Calculated properties

When Li on Al's site in wurtzite AlN (P63mc) (charge -1, spin 1/2, about C3v symmetry, nucleus: N with 3 Al at 1.82 to 1.85 Å and 1 Li at 1.95 Å, 3.34 Å from the atom with the most spin, mean of 3 alike) is calculated with r2SCAN on HSE06 geometries, the ∫(ρ↑ − ρ↓) dV over the atom's Voronoi cell is 0.047 electrons.
We ran r2SCAN on HSE06 geometries on Al on Si's site next to B on Si's site in 3C-SiC (F-43m) (3C polytype, charge -1, spin 1/2, about Cs symmetry, nucleus: Si with 4 C at 1.88 to 1.90 Å, 1.89 Å from the atom with the most spin, mean of 2 alike) and found that its ∫(ρ↑ − ρ↓) dV over the atom's Voronoi cell is 0.003 electrons.
When Ba on Hf's site next to Sn on Hf's site in monoclinic HfO2 (P21/c) (charge -1, spin 1/2, about C1 symmetry, nucleus: Sn with 6 O at 1.99 to 2.15 Å, part of the defect, 2.91 Å from the atom with the most spin) is calculated with DD-PBE0 on HSE06 geometries, the ∫(ρ↑ − ρ↓) dV over the atom's Voronoi cell is -0.004 electrons.
We ran r2SCAN on HSE06 geometries on the Ga vacancy neighboring a Se-on-As substitution in zincblende GaAs (charge -1, spin 1/2, about Cs symmetry, nucleus: Ga with 4 As at 2.43 to 2.48 Å, 2.43 Å from the atom with the most spin, mean of 2 alike) (remark: probably depends on the cell's size) and found that its ∫(ρ↑ − ρ↓) dV over the atom's Voronoi cell is 0.007 electrons.
We ran PBEsol on HSE06 geometries on a Mn-on-Ga substitution neighboring a Ca-on-Ga substitution in wurtzite GaN (charge -1, spin 2, about Cs symmetry, nucleus: Mn with 4 N at 1.87 to 2.04 Å, part of the defect and with the most spin) and found that its ∫(ρ↑ − ρ↓) dV over the atom's Voronoi cell is 3.504 electrons.
When the O vacancy neighboring a Ge-on-Y substitution in bixbyite Y₂O₃ (charge 0, spin 1/2, on the Y site with 6 O at a mean 2.28 Å, about C1 symmetry, nucleus: O with 4 Y at 2.21 to 2.35 Å, 3.86 Å from the atom with the most spin) is calculated with r2SCAN on HSE06 geometries (remark: this charge is never the stable one), the ∫(ρ↑ − ρ↓) dV over the atom's Voronoi cell is 0.038 electrons.
We ran r2SCAN on HSE06 geometries on Mg on C's site next to N on C's site in C (Fd-3m) (charge 0, spin 1/2, about Cs symmetry, nucleus: C with 3 C at 1.48 to 1.49 Å and 1 Mg at 1.84 Å, 3.0 Å from the atom with the most spin, mean of 2 alike) and found that its ∫(ρ↑ − ρ↓) dV over the atom's Voronoi cell is 0.084 electrons.
When a Ni-on-Hf substitution in HfSiO₄ (I4₁/amd) (charge 0, spin 1, about C1 symmetry, nucleus: Ni with 6 O at 2.02 to 2.21 Å, part of the defect and with the most spin) is calculated with PBEsol on HSE06 geometries, the ∫(ρ↑ − ρ↓) dV over the atom's Voronoi cell is 1.625 electrons.
When the O vacancy neighboring an Y-on-La substitution in hexagonal La₂O₃ (P-3m1) (charge -1, spin 1/2, on the O site with 6 La at a mean 2.73 Å, about C1 symmetry, nucleus: La with 7 O at 2.31 to 2.76 Å, 3.96 Å from the atom with the most spin) is calculated with PBEsol on HSE06 geometries (remark: this charge is never the stable one; the defect's images may have set the spin's place), the ∫(ρ↑ − ρ↓) dV over the atom's Voronoi cell is 0.008 electrons.
We ran r2SCAN on HSE06 geometries on a Ca-on-Sn substitution in tetragonal rutile SnO₂ (charge -1, spin 1/2, about Cs symmetry, nucleus: Sn with 6 O at 1.96 to 2.14 Å, 2.14 Å from the atom with the most spin) and found that its ∫(ρ↑ − ρ↓) dV over the atom's Voronoi cell is -0.007 electrons.
When a H interstitial defect in zircon (ZrSiO₄) (charge 0, spin 1/2, about C1 symmetry, nucleus: Zr with 8 O at 2.16 to 2.34 Å and 1 H at 2.53 Å, with the most spin) is calculated with HSE (remark: this charge is never the stable one), the ∫(ρ↑ − ρ↓) dV over the atom's Voronoi cell is 0.721 electrons, the s contribution to the site's PAW-sphere spin magnetisation is 0.064 electrons, the site-projected net spin of p character (PAW sphere) is -0.003 electrons, the integrated d spin density inside the atomic PAW sphere is 0.575 electrons and the f-projected spin magnetization within the atom's PAW sphere is 0.001 electrons.
We ran PBEsol on HSE06 geometries on a Cu interstitial defect in c-Si (charge 0, spin 1/2, about Td symmetry, nucleus: Si with 4 Si at 2.36 to 2.39 Å and 1 Cu at 2.42 Å, 2.42 Å from the atom with the most spin, mean of 4 alike) (remark: probably depends on the cell's size) and found that its ∫(ρ↑ − ρ↓) dV over the atom's Voronoi cell is 0.017 electrons.
When a Si-on-In substitution neighboring a P-on-In antisite in zincblende InP (charge +2, spin 1/2, about Cs symmetry, nucleus: P with 1 P at 2.25 Å and 3 In at 2.63 to 2.66 Å, 4.29 Å from the atom with the most spin) is calculated with PBEsol on HSE06 geometries, the ∫(ρ↑ − ρ↓) dV over the atom's Voronoi cell is 0.078 electrons.
We ran HSE on the O vacancy neighboring a S-on-O substitution in alpha-quartz SiO₂ (P3₂21) (charge +1, spin 1/2, about C1 symmetry, nucleus: Si with 2 O at 1.61 to 1.63 Å and 1 S at 2.10 Å, with the most spin) (remark: this charge is never the stable one) and found that its ∫(ρ↑ − ρ↓) dV over the atom's Voronoi cell is 0.663 electrons, its s contribution to the site's PAW-sphere spin magnetisation is 0.112 electrons, its site-projected net spin of p character (PAW sphere) is 0.164 electrons and its integrated d spin density inside the atomic PAW sphere is 0.013 electrons.
When the O vacancy neighboring a Sr-on-Hf substitution in HfZrO₄ (Pc) (polar orthorhombic phase, Hf and Zr in alternate (001) planes, charge -1, spin 1/2, on the O site with 2 Hf and 1 Zr at a mean 2.11 Å, about C1 symmetry, nucleus: O with 2 Hf at 2.09 to 2.33 Å and 2 Zr at 2.16 to 2.24 Å, 2.24 Å from the atom with the most spin) is calculated with r2SCAN on HSE06 geometries, the ∫(ρ↑ − ρ↓) dV over the atom's Voronoi cell is 0.078 electrons.
When N on O's site next to Y on Zr's site in monoclinic ZrO2 (P21/c) (charge +1, spin 1/2, on the O site with 3 Zr at a mean 2.09 Å, about C1 symmetry, nucleus: Y with 6 O at 2.17 to 2.32 Å and 1 N at 3.02 Å, part of the defect, 3.02 Å from the atom with the most spin) is calculated with HSE, the ∫(ρ↑ − ρ↓) dV over the atom's Voronoi cell is 0.000 electrons and the integrated d spin density inside the atomic PAW sphere is -0.001 electrons.
We ran DD-PBE0 on HSE06 geometries on a Sb-vacancy complex in Ge-I (at the measured lattice, charge 0, spin 1/2, about Cs symmetry, nucleus: Ge with 4 Ge at 2.45 to 2.47 Å, 4.09 Å from the atom with the most spin) and found that its ∫(ρ↑ − ρ↓) dV over the atom's Voronoi cell is 0.035 electrons.
When a Sn-on-P substitution in 3C-GaP (charge +1, spin 1, about C3v symmetry, nucleus: P with 4 Ga at 2.34 to 2.38 Å, 3.88 Å from the atom with the most spin, mean of 6 alike) is calculated with r2SCAN on HSE06 geometries (remark: the ground state is unsure), the ∫(ρ↑ − ρ↓) dV over the atom's Voronoi cell is 0.070 electrons.
When a S-on-O substitution neighboring a N-on-O substitution in β-Ga₂O₃ (C2/m) (charge 0, spin 1/2, on the O site with 3 Ga at a mean 1.91 Å and the O site with 3 Ga at a mean 1.87 Å, about C1 symmetry, nucleus: S with 3 Ga at 2.19 to 2.28 Å, part of the defect, 3.21 Å from the atom with the most spin) is calculated with PBEsol on HSE06 geometries (remark: this charge is never the stable one), the ∫(ρ↑ − ρ↓) dV over the atom's Voronoi cell is 0.038 electrons.
When Cr on Si's site in zinc-blende SiGe (F-43m) (an ordered alloy, charge 0, spin 1, about Td symmetry, nucleus: Si with 4 Ge at 2.40 Å, 6.79 Å from the atom with the most spin, mean of 12 alike) is calculated with r2SCAN on HSE06 geometries (remark: may be spin-contaminated), the ∫(ρ↑ − ρ↓) dV over the atom's Voronoi cell is 0.001 electrons.
We ran PBEsol on HSE06 geometries on a Ni-on-Ti substitution in rutile TiO₂ (P4₂/mnm) (charge +1, spin 1/2, about C1 symmetry, nucleus: Ti with 6 O at 1.80 to 2.19 Å, 2.19 Å from the atom with the most spin) (remark: this charge is never the stable one; the ground state is unsure) and found that its ∫(ρ↑ − ρ↓) dV over the atom's Voronoi cell is -0.013 electrons.